Calculated properties

Crystal & Space group & Case & Theory & Remark & Result \\
\hline
cubic yttrium oxide & Ia-3, No. 206 & Si incorporated on the Y sublattice complexed with Ge incorporated on the Y sublattice, charge -2, on the Y site with 6 O at 2.25 to 2.33 Å, atom: Ge with 2 O at 1.95 to 1.97 Å and 1 Si at 2.58 Å, part of the defect & r2SCAN ΔSCF & such values missed their lab check & Ge 2p BE shift referenced to the germanium-on-yttrium defect with charge +1 -2.88 eV; initial-state contribution to the Ge 2p core-level shift relative to substitutional Ge on the Y site in charge state +1 -2.40 eV; final-state relaxation contribution to the Ge 2p BE shift (reference: Ge on the Y sublattice at charge +1) -0.48 eV \\
ZnSe (zinc selenide) & - & Ge incorporated on the Zn sublattice, charge +2, atom: Ge with 4 Se at 2.41 Å, part of the defect & PBEsol ΔSCF on r2SCAN geometries & such values missed their lab check; less sure, as charge may have moved towards the hole & Ge 2p BE shift referenced to the germanium-on-zinc defect with charge 0 1.94 eV \\
pseudomorphic Si0.5Ge0.5 on Si(001) & - & Ge atom (bonded to 1 Si at 2.40 Å and 2 Ge at 2.44 to 2.58 Å; 2.1 Å from the defect's centre; 6.4 Å into the Si0.5Ge0.5 from the interface) at a Si vacancy (charge 0; 4.9 Å into the Si0.5Ge0.5 from the interface) in a stack & r2SCAN ΔSCF on HSE06 geometries & atoms' shifts narrowly missed their lab check; one small model of the interface & Ge 2p core-level shift relative to the same atom in the defect-free structure -0.19 eV \\
GeO2/Ge(001) stack & - & Ge atom (bonded to 3 O at 1.75 to 1.76 Å and 1 Ge at 2.47 Å; 1.4 Å from the defect's centre; 1.0 Å into the amorphous GeO2 from the interface) at an O vacancy (charge 0; 0.1 Å into the amorphous GeO2 from the interface) in a stack & HSE06 ΔSCF & atoms' shifts narrowly missed their lab check; one small model of the interface; includes this model's interface dipole & Ge 2p CLS vs. the average BE inside defect-free Ge 1.35 eV \\
zinc-blende Si0.5Ge0.5 & F-43m, No. 216 & Au incorporated on the Si sublattice, an ordered alloy, charge -1, atom: Ge with 3 Si at 2.35 to 2.42 Å and 1 Au at 2.46 Å, 2.5 Å from the defect & r2SCAN ΔSCF & such values missed their lab check; the ground state's spin is unsure; one k-point can split like atoms by about 0.3 eV; less sure, as charge may have moved towards the hole & Ge 2p core-level shift relative to the perfect crystal -0.58 eV; final-state contribution to the Ge 2p core-level shift relative to the perfect crystal -0.24 eV \\
Ge (germanium) & - & substitutional S complexed with substitutional Bi, at the measured lattice, charge -1, atom: Ge with 1 S at 2.27 Å and 3 Ge at 2.42 to 2.49 Å, 2.3 Å from the defect & HSE06 ΔSCF on r2SCAN geometries & such values missed their lab check; one k-point can split like atoms by about 0.3 eV & Ge 2p core-level shift relative to the perfect crystal 0.19 eV \\
monoclinic zirconia & - & Ge incorporated on the Zr sublattice complexed with Ga incorporated on the Zr sublattice, charge -1, atom: Ge with 6 O at 1.87 to 2.28 Å, part of the defect & r2SCAN ΔSCF & such values missed their lab check & Ge 2p BE shift referenced to the germanium-on-zirconium defect with charge 0 -0.22 eV; initial-state contribution to the Ge 2p core-level shift relative to substitutional Ge on the Zr site in charge state 0 -0.24 eV; final-state relaxation contribution to the Ge 2p BE shift (reference: Ge on the Zr sublattice at charge 0) 0.02 eV \\
HfO2/Ge(001) stack & - & Ge atom (bonded to 1 O at 1.86 Å, 1 Cl at 2.11 Å and 2 Ge at 2.45 to 2.49 Å; bonded to the added Cl; 0.8 Å into the Ge from the interface) at a Ge dangling bond (backed by two Ge and one O) with added Cl (charge 0; 0.1 Å into the amorphous HfO2 from the interface) in a stack & HSE06 ΔSCF & atoms' shifts narrowly missed their lab check; one small model of the interface & Ge 2p core-level shift relative to the same atom in the defect-free structure 0.37 eV \\
SiO2 on Si0.75Ge0.25(001) strained to Si & - & Ge atom (bonded to 3 Si at 2.41 to 2.53 Å and 1 Ge at 2.43 Å; 3.6 Å from the defect's centre; 6.5 Å into the Si0.75Ge0.25 from the other interface) at a Si vacancy (charge 0; 8.9 Å into the Si0.75Ge0.25 from the interface) in a stack & PBEsol ΔSCF on HSE06 geometries & atoms' shifts narrowly missed their lab check; one small model of the interface; the alloy is an ordered stand-in & Ge 2p core-level shift (CLS) from the mean binding energy inside the Si0.75Ge0.25 in the absence of the defect 0.00 eV; germanium 2p chemical shift excluding final-state screening, referred to the average photoemission line inside the Si0.75Ge0.25 without the defect 0.07 eV; core-hole screening term in the germanium 2p photoemission shift from the mean line inside the Si0.75Ge0.25 before the defect is introduced -0.07 eV \\